Computed values

DFT (r2SCAN) run on marcasite-type OsAs₂, Co atom occupying an Os lattice site (Co(Os)), +0.5% biaxial strain in the (010) plane, 1/8 doping finished: total spin moment per cell = 1 μB, max. atomic spin moment ms = 0.922 μB